crystal & case & functional & remark & result \\
\hline
Sb in place of Si at the interface of NiSi(100) on Si(111) & 1.3×10¹⁴ per cm² & DFT (r2SCAN) & an idealized interface; this method failed its lab check & electron Schottky barrier height 0.28 eV; φB,p 0.49 eV \\
film of Ti3Sb on AlN(0001) & - & r2SCAN with HSE06 band edges & this method failed its lab check & Ec − EF at the interface 2.41 eV; EF − Ev at the interface 3.19 eV \\
Zr5Si3 on InAlP2(001) & - & r2SCAN with HSE06 band edges & this method failed a lab check: a barrier's change between two contacts on one III–V crystal; this method failed a lab check: a barrier's change between two nitrides or other such compounds on Si or Ge & Ec − EF at the interface 1.17 eV; EF − Ev at the interface 1.07 eV \\
AuGa2 on AlN(000-1) & - & r2SCAN with HSE06 band edges & this method failed its lab check & Ec − EF at the interface 2.60 eV; EF − Ev at the interface 3.01 eV \\